DFT results

Compound; Space group; Theory; Result
CrN (chromium nitride); No. 194; HSE06; computed direct band gap 2.46 eV
FrKS; P4/nmm; HSE06; "computed direct band gap 2.95 eV; computed band-gap energy (incl. SOC) 2.87 eV; computed minimum direct band gap with spin-orbit coupling 2.87 eV"